Compound, Space group, Case, Method, Remark, Electron effective mass m* [m0]
Ga3As2PO12, C2, -, DFT (r2SCAN), -, 0.49
GaTe, R3m, "sheet, 1 layer", PBE+D3(BJ), -, 0.28
molybdomenite (PbSeO3), -, "freestanding sheet, 1 ML", rVV10, -, 0.92
ilmenite-type SnCaO3, -, -, PBEsol+U, -, 0.37
MoO3-II, P21/m, -, vdW-DF-C09, doubtful, 0.94
MgSn5O6 (magnesium tin oxide), Pmm2, -, r²SCAN+D3(BJ), doubtful: the gap is so narrow that the bands may be inverted, 0.37
Ce3ZrO8 (cerium zirconium oxide), Pm-3m, -, RPBE, doubtful, 6.22
ScAlZnO4 (scandium aluminum zinc oxide), R3m, -, WC, -, 0.40
ordered InSe0.5S0.5, Pmn21, -, r²SCAN+D3(BJ)-ATM, -, 0.29
CdCaC2O6, P21/c, -, mBJ, doubtful, 2.03
NbTaScLuO8, P2, -, DFT-PBE, -, 2.92
ordered WS1.5Se0.5, Cm, -, DFT (LDA), doubtful, 0.50